- hydroxylated α-Al₂O₃(0001) surface with 15.3 bridging OH groups per nm², O atom (in C12H27HfO3; bonded to C and Hf; accepting an H bond from O; O-C 1.42 Å, O-Hf 2.00 Å; one of 2 alike) of the adsorbed product of the step O-H* + Hf(OtBu)4 → O-Hf(OtBu)3* + tBuOH, surface coverage 0.73 nm⁻²: r²SCAN on r²SCAN+rVV10 geometries (remark: the product may have lower forms) net Bader charge of the oxygen atom in the ground state -1.24 e, atoms-in-molecules (AIM) charge on O with the core vacancy present and its charge counted -0.72 e, screening electrons gained by the adsorbate with the core hole (Bader count, which overstates charge transfer) 0.15, initial-state O 1s CLS range over like atoms (max − min) 0.13 eV
- Si₃₆F₈O₆₈ model of FSG (SiOF) containing 7 atom % F, one HCl molecule: transition-state theory on PBE0-D3(BJ) on r²SCAN+rVV10 geometries (remark: not checked against measurements; the glass is a bond-switching model; may hold only below about 10^5 Pa; uncertain by an order of magnitude or more; a real film may be far more permeable) log10 of the permeation coefficient in mol/(m·s·Pa) (low-pressure limit, 25 °C, median of 5 cells) -27.5
- ring opening of adsorbed cyclo[C(CH₂CH₃)(O)CCCCH] to CH₃CH₂C(C)(O)CHCC* on Ru(101̄5): rev-vdW-DF2 (remark: the barrier may be too low, as DFT didn't follow the whole path) breaking C–C bond length in the transition state 1.93 angstrom, ν_imag of the transition state (magnitude, slab frozen) 193 cm⁻¹, net adsorbate charge at the transition state from Bader analysis -1.62 e, zero-point vibrational energy correction to the forward reaction barrier -0.05 eV
- amorphous phase of InGaZnO₄ (3 K/ps quench), O atom (bonded to 1 In, 1 Ga and 2 Zn; 3.06 Å from the defect) at interstitial H (charge +1; as a hydroxyl; nearest metals Ga at 2.5 Å, Zn at 2.7 Å, Zn at 2.7 Å, In at 2.8 Å and Zn at 2.8 Å): DFT (r2SCAN) (remark: not checked against measurements; a learned potential made the glass; without the cell's charged background, about 0.2 eV higher per unit of positive charge; with the core hole its sign may differ) initial-state O 1s core-level shift (CLS) from the mean O binding energy in the defect-free film 0.67 eV, initial-state O 1s core-level binding energy shift relative to the same atom in the defect-free structure 0.28 eV
- ScZn12 in I4/mmm: RPBE//rev-vdW-DF2 (remark: not checked against measurements) formation free energy at 200 °C including harmonic vibrational contributions -0.113 eV atom⁻¹, formation free energy at 300 °C including harmonic vibrational contributions -0.111 eV atom⁻¹, formation free energy at 400 °C including harmonic vibrational contributions -0.109 eV atom⁻¹
- gas-phase dissociative electron attachment e⁻ + GeF4(NMe3) → GeF3(NMe3) + F⁻: r²SCAN-D4//ωB97X-D3(BJ) (remark: not checked against measurements) 0 K thermochemical threshold energy 1.89 eV
- clean TiN (100) facet, reaction Ru(tmm)(CO)3 → Ru(tmm)(CO)2* + CO* (Ru(tmm)(CO)3 = tricarbonyl(trimethylenemethane)ruthenium) at a full inhibitor layer of pivalic acid (bound by tBuCOOH → C5H9O2* + ½ H2; 3.9 per nm²), less one molecule per cell,, 1.78 nm² surface unit cell, gas-phase pressure of 10 Pa: transition-state theory on r²SCAN+rVV10 (remark: not checked against measurements; from a constrained structure, not a true saddle; the product can fall back, so it assumes a further step that takes 1 s; with estimated vibrations) log10 of the net rate per site in s⁻¹ at 150 °C, ignoring competing reactions -33.7, log10 of the net rate per site in s⁻¹ at 250 °C, ignoring competing reactions -29.9, log10 of the net rate per site in s⁻¹ at 350 °C, ignoring competing reactions -27.2
- silicon in Fd3̄m, Cl on an interstitial site at the Shockley partial with a 90° angle between Burgers vector and dislocation line, Burgers vector 1/6⟨112⟩, line along ⟨110⟩, glide plane (111), core structure: glide set, with the double-period reconstruction, one defect per 15.4 Å of line: HSE06 on r²SCAN geometries (remark: the same calculation in r2SCAN missed its lab check) binding energy to the dislocation in charge state +1 (positive = attractive) 1.75 eV